Relaxed structures from a DFT study of the reaction N-H* + InEt3 → N-InEt2* + C2H6 (first ligand exchange) on β-Si3N4(0001) with 6.0 NH2 and 6.0 NH per nm²

They can include metastable forms, forms that only their symmetry keeps from distorting, and reference structures, such as a clean host or a free molecule. Many lattices were held, and may come from another functional. Learned potentials proposed many of the starting structures, and made any amorphous part.

A slab (6 C, 60 H, 1 In, 69 N and 45 Si atoms), relaxed in r2SCAN+rVV10 with the first 60 atoms held:
181
Lattice="13.1581 0 0 -6.5791 11.3953 0 0 0 25" pbc="T T F"
H 10.907 0.976 6
H 6.859 1.361 6
H 1.971 1.461 6
H 4.328 4.775 6
H 0.28 5.159 6
H 8.55 5.26 6
H -2.251 8.573 6
H 6.859 8.958 6
H 1.971 9.058 6
H 4.546 1.866 6.36
H -0.657 2.727 6.36
H 9.268 3.005 6.359
H -2.033 5.664 6.36
H 5.922 6.525 6.36
H 2.69 6.803 6.359
H 4.546 9.463 6.36
H -0.657 10.323 6.36
H -3.89 10.602 6.359
N 8.772 0 7.197
Si 10.487 0.212 7.197
Si 7.731 1.378 7.197
Si 1.52 2.207 7.197
N -0.203 2.392 7.197
N 4.609 2.426 7.197
N 8.752 2.779 7.197
N 2.193 3.798 7.197
Si 3.908 4.011 7.197
Si 1.152 5.177 7.197
Si 8.099 6.006 7.197
N -1.97 6.225 7.197
N 6.376 6.19 7.197
N 2.173 6.577 7.197
N -4.386 7.597 7.197
Si -2.672 7.809 7.197
Si 7.731 8.975 7.197
Si 1.52 9.804 7.197
N -0.203 9.989 7.197
N 4.609 10.023 7.197
N -4.406 10.375 7.197
N 4.386 0 8.649
N 10.985 1.02 8.649
N 1.97 1.372 8.649
N 6.782 1.406 8.649
Si 5.059 1.591 8.649
Si -1.152 2.42 8.649
Si 9.251 3.586 8.649
N -2.193 3.798 8.649
N 4.406 4.818 8.649
N 0.203 5.205 8.649
N 8.549 5.171 8.649
Si -1.52 5.39 8.649
Si 5.427 6.218 8.649
Si 2.672 7.384 8.649
N 4.386 7.597 8.649
N -2.173 8.617 8.649
N 1.97 8.969 8.649
N 6.782 9.003 8.649
Si 5.059 9.188 8.649
Si -1.152 10.017 8.649
Si -3.908 11.183 8.649
N 8.77 -0.001 10.127
Si 10.49 0.205 10.102
Si 7.738 1.392 10.102
Si 1.505 2.208 10.102
N -0.219 2.39 10.094
N 4.619 2.412 10.096
N 8.76 2.793 10.093
N 2.192 3.798 10.129
Si 3.914 3.996 10.101
Si 1.159 5.189 10.102
Si 8.086 6.006 10.101
N -1.961 6.212 10.094
N 6.361 6.189 10.094
N 2.181 6.592 10.095
N -4.384 7.596 10.128
Si -2.664 7.797 10.102
Si 7.741 8.985 10.101
Si 1.505 9.806 10.098
N -0.22 9.986 10.097
N 4.613 10.01 10.098
N -4.399 10.39 10.095
Si 5.079 9.179 11.55
N 4.388 0 11.648
N 10.977 1.011 11.553
N 1.954 1.379 11.556
N 6.801 1.419 11.558
Si 5.082 1.587 11.559
Si -1.164 2.407 11.556
Si 9.249 3.602 11.554
N -2.191 3.8 11.644
N 4.409 4.799 11.553
N 0.217 5.223 11.555
N 8.529 5.174 11.554
Si -1.503 5.386 11.555
Si 5.416 6.201 11.552
Si 2.67 7.4 11.554
N 4.388 7.593 11.646
N -2.17 8.597 11.557
N 1.956 8.976 11.556
N 6.798 9.004 11.556
Si -1.167 10.002 11.558
Si -3.911 11.202 11.555
N -0.155 2.419 12.936
N 4.57 2.453 12.939
N 8.758 2.731 12.936
N -2.019 6.249 12.935
N 6.421 6.212 12.934
N 2.184 6.521 12.943
N -0.162 10.01 12.945
N 4.58 10.063 12.923
N -4.407 10.328 12.937
Si 10.487 0.235 13.027
Si 7.728 1.373 13.027
Si 1.54 2.21 13.021
Si 3.902 4.02 13.018
Si 1.143 5.157 13.02
Si 8.116 6 13.02
Si -2.685 7.819 13.021
Si 7.734 8.96 13.014
Si 1.528 9.834 13.001
N 8.781 0.004 13.175
N 2.197 3.801 13.176
N 8.766 7.59 13.175
H 4.157 1.821 13.627
H 9.507 2.696 13.628
H -0.492 3.099 13.621
H -2.433 5.614 13.619
H 2.97 6.419 13.591
H 6.04 6.834 13.643
H -3.646 10.274 13.617
H -0.502 10.692 13.625
H 4.759 9.54 13.771
H 1.614 7.964 14.328
N 10.934 1.112 14.433
N 6.742 1.294 14.425
N 2.111 1.388 14.425
N 4.34 4.93 14.42
N 0.137 5.088 14.417
N 8.672 5.177 14.428
N -2.267 8.721 14.422
H -0.544 5.827 14.532
N 1.886 8.941 14.481
N 6.752 8.948 14.452
H 1.831 0.429 14.572
H 11.906 1.351 14.567
H 6.054 2.009 14.609
H 8.367 4.226 14.588
H 5.325 5.079 14.591
H -1.301 8.95 14.607
H 2.889 8.902 14.656
H 6.421 9.85 14.776
H 7.198 8.475 15.229
H 10.489 0.822 15.294
H 7.151 0.92 15.27
H 2.08 1.923 15.283
H 3.86 4.655 15.268
H 0.637 4.925 15.282
H 8.682 5.717 15.283
H -2.756 8.483 15.273
H -1.226 10.736 15.835
H 4.369 9.774 15.858
H 2.595 6.548 16.012
H 0.121 6.918 16.631
In 1.142 9.45 16.696
C -0.772 10.551 16.813
H 9.434 0.196 16.887
C 4.273 9.94 16.937
C 2.207 6.477 17.035
H 6.022 0.147 17.233
H 2.048 5.406 17.24
C 0.948 7.318 17.233
H 5.14 10.55 17.229
C 2.936 10.578 17.304
H -1.926 8.779 17.378
H 4.395 8.961 17.411
H 3.016 6.803 17.697
C -1.747 9.803 17.724
H -2.724 10.299 17.798
H 0.611 7.254 18.274
H 2.875 10.714 18.39
H -1.36 9.711 18.744

A slab (4 C, 54 H, 1 In, 69 N and 45 Si atoms), relaxed in r2SCAN+rVV10 with the first 60 atoms held:
173
Lattice="13.1581 0 0 -6.5791 11.3953 0 0 0 25" pbc="T T F"
H 10.907 0.976 6
H 6.859 1.361 6
H 1.971 1.461 6
H 4.328 4.775 6
H 0.28 5.159 6
H 8.55 5.26 6
H -2.251 8.573 6
H 6.859 8.958 6
H 1.971 9.058 6
H 4.546 1.866 6.36
H -0.657 2.727 6.36
H 9.269 3.005 6.359
H -2.033 5.664 6.36
H 5.922 6.525 6.36
H 2.689 6.803 6.359
H 4.546 9.463 6.36
H -0.657 10.323 6.36
H -3.89 10.602 6.359
N 8.772 0 7.197
Si 10.487 0.212 7.197
Si 7.731 1.379 7.197
Si 1.52 2.207 7.197
N -0.203 2.392 7.197
N 4.609 2.426 7.197
N 8.752 2.779 7.197
N 2.193 3.798 7.197
Si 3.908 4.011 7.197
Si 1.152 5.177 7.197
Si 8.099 6.006 7.197
N -1.97 6.225 7.197
N 6.376 6.191 7.197
N 2.173 6.577 7.197
N -4.386 7.597 7.197
Si -2.672 7.809 7.197
Si 7.731 8.975 7.197
Si 1.52 9.804 7.197
N -0.203 9.989 7.197
N 4.609 10.023 7.197
N -4.406 10.375 7.197
N 4.386 0 8.649
N 10.985 1.02 8.649
N 1.97 1.372 8.649
N 6.783 1.406 8.649
Si 5.059 1.591 8.649
Si -1.152 2.42 8.649
Si 9.251 3.586 8.649
N -2.193 3.799 8.649
N 4.406 4.818 8.649
N 0.203 5.205 8.649
N 8.549 5.171 8.649
Si -1.52 5.389 8.649
Si 5.427 6.218 8.649
Si 2.672 7.384 8.649
N 4.386 7.597 8.649
N -2.173 8.617 8.649
N 1.97 8.969 8.649
N 6.782 9.003 8.649
Si 5.059 9.188 8.649
Si -1.152 10.017 8.649
Si -3.908 11.183 8.649
Si 10.5 0.195 10.099
Si 7.744 1.391 10.098
Si 1.504 2.21 10.098
N -0.217 2.399 10.089
N 4.616 2.412 10.088
N 8.757 2.798 10.094
N 2.192 3.8 10.13
Si 3.914 3.997 10.097
Si 1.159 5.191 10.102
Si 8.086 6.009 10.102
N -1.962 6.214 10.094
N 6.361 6.193 10.096
N 2.184 6.591 10.096
N -4.389 7.601 10.137
Si -2.667 7.798 10.102
Si 7.727 8.989 10.11
Si 1.51 9.806 10.097
N -0.215 9.98 10.092
N 4.619 10.003 10.11
N -4.404 10.388 10.092
N 2.195 11.393 10.127
N 10.981 1.017 11.536
N 1.955 1.376 11.549
N 6.799 1.417 11.548
Si 5.082 1.573 11.536
Si -1.168 2.412 11.546
N 4.414 4.796 11.55
Si -3.903 11.205 11.541
Si 9.244 3.607 11.557
N -2.194 3.806 11.643
N 0.219 5.237 11.56
N 8.53 5.184 11.559
Si -1.504 5.39 11.557
Si 5.413 6.21 11.552
Si 2.678 7.399 11.554
N -2.164 8.594 11.56
N 1.954 8.969 11.555
N 6.792 9.021 11.58
Si 5.058 9.212 11.62
Si -1.158 9.998 11.551
N -2.185 11.386 11.624
N 4.389 7.598 11.653
N -0.147 2.445 12.916
N 4.554 2.419 12.911
N 8.747 2.743 12.942
N -2.023 6.25 12.943
N 6.422 6.223 12.934
N -0.152 10.027 12.937
N -4.376 10.335 12.931
Si 10.502 0.218 13.007
Si 7.727 1.376 13.013
Si 1.541 2.214 13.009
Si 3.904 3.989 12.995
Si 1.153 5.165 13.019
Si 8.114 6.01 13.025
N 2.197 6.526 12.952
Si -2.682 7.823 13.023
Si 7.75 8.982 13.013
Si 1.547 9.838 12.989
N 4.558 10.047 13.003
N 8.78 0.016 13.172
N 2.199 3.803 13.171
N 8.767 7.601 13.191
H 4.139 1.793 13.601
H 9.536 2.634 13.589
H -0.478 3.138 13.59
H -2.448 5.613 13.618
H 2.987 6.429 13.594
H -3.605 10.269 13.598
H -0.478 10.738 13.596
H 5.978 6.709 13.707
N 10.903 1.246 14.338
N 6.719 1.285 14.418
N 2.107 1.391 14.417
H 11.881 1.49 14.421
N 4.402 4.82 14.407
N 0.15 5.096 14.421
N 8.666 5.183 14.432
H 1.712 7.98 14.403
N -2.243 8.737 14.422
H 1.865 0.418 14.532
H 6.038 2.022 14.544
H 8.415 4.21 14.542
H -0.539 5.825 14.545
H -1.267 8.975 14.533
N 2.002 8.957 14.454
N 6.853 9.121 14.532
H 5.398 4.895 14.562
H 6.835 10.098 14.819
In 4.353 9.123 14.953
H 10.544 0.915 15.223
H 7.232 1.113 15.274
H 2.027 1.906 15.283
H 3.92 4.571 15.259
H 0.63 4.884 15.286
H 8.612 5.695 15.302
H -2.652 8.413 15.289
H 7.317 8.6 15.271
H 1.57 9.392 15.267
H 5.257 6.539 15.745
H 2.691 6.361 15.943
C 4.639 7.321 16.18
H 12.524 0.379 16.41
H 3.413 11.287 16.606
C 3.334 6.762 16.735
C 4.18 10.506 16.697
H 5.222 7.764 17.001
H 2.754 7.54 17.246
C 5.511 11.099 17.158
H 6.252 10.309 17.339
H 3.488 5.957 17.467
H 3.802 9.836 17.482
H 12.013 0.276 18.092

A slab (4 C, 54 H, 1 In, 69 N and 45 Si atoms), relaxed in r2SCAN+rVV10 with the first 60 atoms held:
173
Lattice="13.1581 0 0 -6.5791 11.3953 0 0 0 25" pbc="T T F"
H 10.907 0.976 6
H 6.859 1.361 6
H 1.971 1.461 6
H 4.328 4.775 6
H 0.28 5.159 6
H 8.55 5.26 6
H -2.251 8.573 6
H 6.859 8.958 6
H 1.971 9.058 6
H 4.546 1.866 6.36
H -0.657 2.727 6.36
H 9.269 3.005 6.359
H -2.033 5.664 6.36
H 5.922 6.525 6.36
H 2.689 6.803 6.359
H 4.546 9.463 6.36
H -0.657 10.323 6.36
H -3.89 10.602 6.359
N 8.772 0 7.197
Si 10.487 0.212 7.197
Si 7.731 1.379 7.197
Si 1.52 2.207 7.197
N -0.203 2.392 7.197
N 4.609 2.426 7.197
N 8.752 2.779 7.197
N 2.193 3.798 7.197
Si 3.908 4.011 7.197
Si 1.152 5.177 7.197
Si 8.099 6.006 7.197
N -1.97 6.225 7.197
N 6.376 6.191 7.197
N 2.173 6.577 7.197
N -4.386 7.597 7.197
Si -2.672 7.809 7.197
Si 7.731 8.975 7.197
Si 1.52 9.804 7.197
N -0.203 9.989 7.197
N 4.609 10.023 7.197
N -4.406 10.375 7.197
N 4.386 0 8.649
N 10.985 1.02 8.649
N 1.97 1.372 8.649
N 6.783 1.406 8.649
Si 5.059 1.591 8.649
Si -1.152 2.42 8.649
Si 9.251 3.586 8.649
N -2.193 3.799 8.649
N 4.406 4.818 8.649
N 0.203 5.205 8.649
N 8.549 5.171 8.649
Si -1.52 5.389 8.649
Si 5.427 6.218 8.649
Si 2.672 7.384 8.649
N 4.386 7.597 8.649
N -2.173 8.617 8.649
N 1.97 8.969 8.649
N 6.782 9.003 8.649
Si 5.059 9.188 8.649
Si -1.152 10.017 8.649
Si -3.908 11.183 8.649
Si 10.499 0.196 10.098
Si 7.744 1.391 10.097
Si 1.504 2.21 10.098
N -0.217 2.399 10.09
N 4.614 2.412 10.087
N 8.756 2.798 10.093
N 2.193 3.8 10.131
Si 3.914 3.998 10.098
Si 1.16 5.192 10.103
Si 8.086 6.009 10.101
N -1.961 6.213 10.095
N 6.361 6.194 10.096
N 2.184 6.593 10.098
N -4.388 7.601 10.135
Si -2.666 7.797 10.102
Si 7.727 8.987 10.108
Si 1.51 9.806 10.098
N -0.215 9.979 10.092
N 4.62 10.004 10.11
N -4.406 10.388 10.093
N 2.195 11.394 10.124
N 10.979 1.019 11.533
N 6.796 1.417 11.545
Si 5.079 1.57 11.533
Si -1.168 2.411 11.548
Si -3.907 11.203 11.543
N 1.954 1.376 11.55
Si 9.244 3.607 11.555
N -2.193 3.805 11.643
N 4.416 4.797 11.552
N 0.221 5.235 11.562
N 8.531 5.183 11.557
Si -1.501 5.388 11.558
Si 5.413 6.212 11.553
Si 2.677 7.402 11.558
N -2.164 8.592 11.56
N 1.956 8.973 11.558
N 6.791 9.015 11.577
Si 5.058 9.215 11.62
Si -1.159 9.997 11.55
N -2.189 11.382 11.623
N 4.39 7.601 11.658
N -0.147 2.437 12.919
N 4.55 2.413 12.907
N 8.74 2.749 12.94
N -2.017 6.247 12.945
N 6.424 6.219 12.935
N -0.154 10.029 12.935
N -4.383 10.331 12.934
Si 10.5 0.223 13.004
Si 7.723 1.381 13.009
Si 1.541 2.216 13.009
Si 3.911 3.987 12.997
Si 1.155 5.166 13.022
Si 8.117 6.005 13.024
N 2.193 6.532 12.956
Si -2.677 7.819 13.022
Si 7.752 8.97 13.006
Si 1.545 9.844 12.991
N 4.571 10.057 13.004
N 8.778 0.023 13.164
N 2.203 3.804 13.173
N 8.772 7.595 13.187
H 4.132 1.787 13.596
H 9.531 2.638 13.585
H -0.487 3.116 13.602
H -2.444 5.61 13.619
H 2.974 6.45 13.609
H -3.611 10.265 13.6
H -0.482 10.738 13.595
H 5.981 6.708 13.708
N 10.876 1.261 14.337
N 6.715 1.287 14.414
N 2.109 1.391 14.418
N 4.417 4.794 14.42
N 0.154 5.094 14.427
N 8.672 5.181 14.431
N -2.243 8.735 14.422
H 1.86 0.42 14.535
H 11.857 1.456 14.487
H 6.032 2.023 14.539
H 8.417 4.21 14.55
H 1.744 8.021 14.46
H -1.267 8.976 14.531
N 2.01 9.005 14.471
N 6.852 9.081 14.53
H 5.41 4.905 14.573
H -0.531 5.827 14.552
H 6.819 10.057 14.82
In 4.4 9.131 14.959
H 10.446 0.97 15.204
H 7.223 1.112 15.273
H 2.03 1.909 15.283
H 3.96 4.478 15.265
H 0.644 4.89 15.288
H 8.636 5.698 15.299
H -2.645 8.403 15.289
H 7.34 8.569 15.26
H 1.577 9.458 15.273
H 3.659 6.52 15.723
H 6.229 6.41 15.929
C 4.247 7.311 16.18
H 11.719 0.022 16.522
H 9.128 0.127 16.454
C 5.57 6.785 16.722
C 4.504 10.54 16.681
H 3.654 7.722 17.01
H 6.127 7.571 17.247
C 3.125 10.953 17.198
H 5.446 5.961 17.439
H 2.518 10.072 17.445
H 5.003 9.944 17.458
H 9.74 0.173 18.107

A slab (4 C, 54 H, 1 In, 69 N and 45 Si atoms), relaxed in r2SCAN+rVV10 with the first 60 atoms held:
173
Lattice="13.1581 0 0 -6.5791 11.3953 0 0 0 25" pbc="T T F"
H 10.907 0.976 6
H 6.859 1.361 6
H 1.971 1.461 6
H 4.328 4.775 6
H 0.28 5.159 6
H 8.55 5.26 6
H -2.251 8.573 6
H 6.859 8.958 6
H 1.971 9.058 6
H 4.546 1.866 6.36
H -0.657 2.727 6.36
H 9.269 3.005 6.359
H -2.033 5.664 6.36
H 5.922 6.525 6.36
H 2.689 6.803 6.359
H 4.546 9.463 6.36
H -0.657 10.323 6.36
H -3.89 10.602 6.359
N 8.772 0 7.197
Si 10.487 0.212 7.197
Si 7.731 1.379 7.197
Si 1.52 2.207 7.197
N -0.203 2.392 7.197
N 4.609 2.426 7.197
N 8.752 2.779 7.197
N 2.193 3.798 7.197
Si 3.908 4.011 7.197
Si 1.152 5.177 7.197
Si 8.099 6.006 7.197
N -1.97 6.225 7.197
N 6.376 6.191 7.197
N 2.173 6.577 7.197
N -4.386 7.597 7.197
Si -2.672 7.809 7.197
Si 7.731 8.975 7.197
Si 1.52 9.804 7.197
N -0.203 9.989 7.197
N 4.609 10.023 7.197
N -4.406 10.375 7.197
N 4.386 0 8.649
N 10.985 1.02 8.649
N 1.97 1.372 8.649
N 6.783 1.406 8.649
Si 5.059 1.591 8.649
Si -1.152 2.42 8.649
Si 9.251 3.586 8.649
N -2.193 3.799 8.649
N 4.406 4.818 8.649
N 0.203 5.205 8.649
N 8.549 5.171 8.649
Si -1.52 5.389 8.649
Si 5.427 6.218 8.649
Si 2.672 7.384 8.649
N 4.386 7.597 8.649
N -2.173 8.617 8.649
N 1.97 8.969 8.649
N 6.782 9.003 8.649
Si 5.059 9.188 8.649
Si -1.152 10.017 8.649
Si -3.908 11.183 8.649
Si 10.5 0.196 10.099
Si 7.744 1.391 10.097
Si 1.505 2.21 10.098
N -0.216 2.4 10.089
N 4.614 2.411 10.087
N 8.757 2.797 10.093
N 2.194 3.8 10.131
Si 3.915 3.998 10.098
Si 1.16 5.192 10.103
Si 8.086 6.009 10.101
N -1.96 6.213 10.095
N 6.361 6.194 10.096
N 2.185 6.592 10.098
N -4.388 7.601 10.135
Si -2.666 7.797 10.101
Si 7.726 8.987 10.108
Si 1.51 9.806 10.097
N -0.215 9.98 10.092
N 4.62 10.004 10.111
N -4.406 10.388 10.092
N 2.195 11.394 10.124
N 10.981 1.021 11.533
N 6.795 1.416 11.544
Si 5.078 1.568 11.532
Si -1.166 2.413 11.547
Si -3.909 11.201 11.544
N 1.953 1.375 11.551
Si 9.245 3.607 11.555
N -2.193 3.807 11.643
N 4.418 4.796 11.552
N 0.223 5.236 11.562
N 8.531 5.183 11.557
Si -1.5 5.39 11.558
Si 5.413 6.212 11.553
Si 2.678 7.402 11.557
N -2.164 8.592 11.56
N 1.955 8.973 11.558
N 6.79 9.015 11.576
Si 5.057 9.215 11.624
Si -1.16 9.996 11.55
N -2.191 11.381 11.623
N 4.39 7.6 11.657
N -0.145 2.447 12.919
N 4.549 2.409 12.906
N 8.74 2.748 12.939
N -2.015 6.247 12.945
N 6.424 6.22 12.936
N -0.155 10.029 12.935
N -4.387 10.33 12.935
Si 10.498 0.224 13.003
Si 7.722 1.381 13.008
Si 1.544 2.217 13.009
Si 3.914 3.984 12.997
Si 1.159 5.167 13.022
Si 8.118 6.004 13.024
N 2.196 6.533 12.956
Si -2.677 7.819 13.022
Si 7.75 8.967 13.005
Si 1.544 9.845 12.99
N 4.566 10.057 13.008
N 8.776 0.023 13.161
N 2.206 3.805 13.173
N 8.772 7.594 13.185
H 4.132 1.784 13.596
H 9.529 2.633 13.586
H -0.473 3.144 13.589
H -2.444 5.61 13.619
H 2.98 6.45 13.607
H -3.616 10.267 13.603
H -0.483 10.738 13.595
H 5.982 6.71 13.707
N 10.88 1.262 14.332
N 6.716 1.289 14.414
N 2.11 1.391 14.418
H 11.856 1.512 14.419
N 4.427 4.785 14.422
N 0.157 5.095 14.426
N 8.673 5.18 14.431
N -2.244 8.735 14.422
H 1.847 0.424 14.538
H 6.033 2.025 14.537
H 8.421 4.208 14.547
H -0.53 5.827 14.549
H 1.754 8.018 14.453
H -1.269 8.977 14.532
N 2.006 9.006 14.472
N 6.848 9.072 14.527
H 5.419 4.9 14.571
H 6.84 10.045 14.828
In 4.395 9.153 14.977
H 10.525 0.93 15.218
H 7.233 1.127 15.27
H 2.021 1.91 15.282
H 3.973 4.466 15.268
H 0.648 4.896 15.288
H 8.638 5.696 15.299
H -2.649 8.405 15.288
H 7.332 8.547 15.251
H 1.553 9.446 15.27
H 3.678 6.516 15.665
H 6.229 6.451 15.96
H 12.788 0.464 16.096
C 4.226 7.311 16.161
C 5.541 6.804 16.739
C 4.551 10.558 16.714
H 3.742 11.302 16.743
C 5.903 11.233 16.943
H 3.591 7.69 16.974
H 6.697 10.491 17.092
H 6.067 7.594 17.289
H 5.411 5.969 17.441
H 4.341 9.895 17.564
H 12.497 0.485 17.83

A slab (4 C, 54 H, 1 In, 69 N and 45 Si atoms), relaxed in r2SCAN+rVV10 with the first 60 atoms held:
173
Lattice="13.1581 0 0 -6.5791 11.3953 0 0 0 25" pbc="T T F"
H 10.907 0.976 6
H 6.859 1.361 6
H 1.971 1.461 6
H 4.328 4.775 6
H 0.28 5.159 6
H 8.55 5.26 6
H -2.251 8.573 6
H 6.859 8.958 6
H 1.971 9.058 6
H 4.546 1.866 6.36
H -0.657 2.727 6.36
H 9.268 3.005 6.359
H -2.033 5.664 6.36
H 5.922 6.525 6.36
H 2.69 6.803 6.359
H 4.546 9.463 6.36
H -0.657 10.323 6.36
H -3.89 10.602 6.359
N 8.772 0 7.197
Si 10.487 0.212 7.197
Si 7.731 1.378 7.197
Si 1.52 2.207 7.197
N -0.203 2.392 7.197
N 4.609 2.426 7.197
N 8.752 2.779 7.197
N 2.193 3.798 7.197
Si 3.908 4.011 7.197
Si 1.152 5.177 7.197
Si 8.099 6.006 7.197
N -1.97 6.225 7.197
N 6.376 6.19 7.197
N 2.173 6.577 7.197
N -4.386 7.597 7.197
Si -2.672 7.809 7.197
Si 7.731 8.975 7.197
Si 1.52 9.804 7.197
N -0.203 9.989 7.197
N 4.609 10.023 7.197
N -4.406 10.375 7.197
N 4.386 0 8.649
N 10.985 1.02 8.649
N 1.97 1.372 8.649
N 6.782 1.406 8.649
Si 5.059 1.591 8.649
Si -1.152 2.42 8.649
Si 9.251 3.586 8.649
N -2.193 3.798 8.649
N 4.406 4.818 8.649
N 0.203 5.205 8.649
N 8.549 5.171 8.649
Si -1.52 5.39 8.649
Si 5.427 6.218 8.649
Si 2.672 7.384 8.649
N 4.386 7.597 8.649
N -2.173 8.617 8.649
N 1.97 8.969 8.649
N 6.782 9.003 8.649
Si 5.059 9.188 8.649
Si -1.152 10.017 8.649
Si -3.908 11.183 8.649
Si 10.491 0.195 10.098
Si 7.737 1.386 10.097
Si 1.505 2.208 10.097
N -0.219 2.393 10.088
N 4.616 2.41 10.096
N 8.751 2.793 10.092
N 2.195 3.798 10.131
Si 3.916 3.997 10.102
Si 1.162 5.189 10.098
Si 8.087 6.008 10.102
N -1.96 6.217 10.093
N 6.363 6.189 10.094
N 2.187 6.585 10.089
N -4.38 7.597 10.137
Si -2.658 7.807 10.111
Si 7.74 8.985 10.102
Si 1.497 9.801 10.1
N -0.226 9.991 10.11
N 4.625 10.01 10.094
N -4.397 10.387 10.096
N 2.19 11.394 10.127
N 10.987 0.999 11.549
Si -1.179 2.408 11.537
N 0.214 5.215 11.55
Si -1.504 5.374 11.541
Si 2.674 7.403 11.546
N 1.969 8.973 11.536
N 1.945 1.376 11.551
N 6.79 1.419 11.555
Si 5.068 1.578 11.554
Si 9.237 3.6 11.552
N 10.953 3.796 11.625
N 4.426 4.788 11.561
N 8.525 5.174 11.56
Si 5.42 6.203 11.557
N 4.394 7.593 11.643
N -2.163 8.6 11.581
N 6.803 9.014 11.56
Si 5.081 9.183 11.557
Si -1.13 10.007 11.621
Si -3.908 11.199 11.553
N -2.194 11.392 11.653
N -0.183 2.443 12.912
N 8.76 2.713 12.937
N -2.02 6.219 12.931
N 6.424 6.224 12.943
N 2.192 6.501 12.916
N 4.579 10.044 12.942
N -4.402 10.319 12.936
Si 10.486 0.216 13.013
Si 7.746 1.336 12.989
Si 1.501 2.222 12.996
N 4.551 2.429 12.952
Si 3.896 4.015 13.02
Si 1.148 5.156 13.009
Si 8.116 6.008 13.023
Si -2.676 7.789 13.014
Si 7.727 8.959 13.025
Si 1.516 9.787 13.007
N -0.158 10.021 13.004
N 2.194 3.791 13.172
N -4.38 7.599 13.193
N 2.202 11.379 13.173
H 4.067 1.793 13.59
H 9.54 2.637 13.595
H -0.517 3.117 13.602
H -2.461 5.584 13.6
H 2.958 6.44 13.589
H 6.086 6.914 13.616
H 4.091 9.415 13.589
H -3.753 10.455 13.707
N 2.204 8.924 14.339
N 10.91 1.133 14.418
N 1.971 1.375 14.407
H 6.045 2.119 14.391
N 4.341 4.915 14.423
N 0.153 5.079 14.418
N 8.688 5.17 14.422
H 1.927 7.956 14.42
N 6.732 8.893 14.43
N 6.752 1.384 14.452
H 11.889 1.355 14.546
H 8.407 4.204 14.528
H 5.318 5.149 14.543
H -0.567 5.777 14.538
N -2.108 8.496 14.533
H 6.013 9.595 14.542
H 1.543 0.473 14.56
H -1.25 8.027 14.819
In -0.854 10.661 14.957
H 2.093 9.399 15.223
H 10.502 0.777 15.274
H 7.34 1.554 15.265
H 2 1.915 15.26
H 3.921 4.603 15.288
H 0.64 4.888 15.283
H 8.603 5.682 15.29
H -2.79 8.353 15.272
H 7.192 8.667 15.301
H -3.543 11.174 15.742
H 4.155 2.09 15.938
C -2.559 11.32 16.181
H 0.618 7.94 16.401
H 1.484 10.364 16.621
C 4.187 1.335 16.732
C 0.42 10.102 16.702
H -2.469 10.595 17.003
H 5.152 1.454 17.238
C 0.25 8.651 17.152
H -0.808 8.412 17.322
H 3.415 1.605 17.467
H 0.03 10.763 17.489
H 0.774 8.42 18.089
